Simulation summary

## rhombohedral perovskite lanthanum aluminate, defect pair of substitutional N on the O site and substitutional Sr on the La site, charge +2, C1 symmetry
PBEsol at r2SCAN's lattice results
average N–O bond length over 2 bonds to the defect N: 1.479 angstrom

## rutile tin dioxide, defect pair of substitutional In on the Sn site and substitutional N on the O site, charge +4, C1 symmetry
RPBE at r2SCAN's lattice results
average N–O bond length over 2 bonds to the defect N: 1.277 angstrom

## HfO2 [Pca21], Al on Hf's site next to N on O's site, charge +3, at a 3-fold site of O, C1 symmetry
RPBE at r2SCAN's lattice results
average N–O bond length over 2 bonds to the defect N: 1.360 angstrom
average Al–O bond length over 3 bonds to the defect Al: 1.829 angstrom

## monoclinic zirconia [#14], defect pair of substitutional Al on the Zr site and substitutional N on the O site, charge +2, at a 3-fold site of O, C1 symmetry
r²SCAN results
average N–O bond length over 2 bonds to the defect N: 1.439 angstrom
average Al–O bond length over 3 bonds to the defect Al: 1.863 angstrom
total spin magnetic moment: 0 Bohr magnetons

## A-type lanthanum oxide, defect pair of substitutional N on the O site and substitutional Sr on the La site, charge +3, at a 4-fold site of O, C1 but nearly Cs symmetry
r²SCAN results
average N–O bond length over 2 bonds to the defect N: 1.365 angstrom
total spin magnetic moment: 1 Bohr magnetons

## ordered Hf0.5Zr0.5O2 [#7], defect pair of substitutional N on the O site and substitutional Sr on the Hf site, polar orthorhombic phase, Hf and Zr in alternate (001) planes, charge +2, at a 3-fold site of O, C1 symmetry
r²SCAN results
average N–O bond length over 2 bonds to the defect N: 1.349 angstrom
total spin magnetic moment: 1 Bohr magnetons

## InGaZnO4 [P2/m], N on O's site next to a vacancy of In, Ga and Zn ordered in rows, charge +1, C1 symmetry
RPBE at r2SCAN's lattice results
remark: the defect has a further local mode, which wasn't calculated
average N–O bond length over 2 bonds to the defect N: 1.394 angstrom